am-InGaZnO$_{4}$, In atom (bonded to 6 O; 3.71 Å from the defect) at an O vacancy holding one H (charge +1; as H on metal; the missing O was bonded to 3 In and 1 Zn; nearest metals Zn at 2.1 Å, In at 2.1 Å, In at 2.6 Å, In at 2.8 Å and Ga at 3.0 Å) by r²SCAN (remark: not checked against measurements; a learned potential made the glass; the structure isn't a minimum in HSE06; without the cell's charged background, about 0.2 eV higher per unit of positive charge; with the core hole its sign may differ) → initial-state In 1s binding-energy shift (relative to its element's mean in the defect-free film) 0.15 eV, initial-state In 1s binding-energy shift (relative to the same atom without the defect) 0.26 eV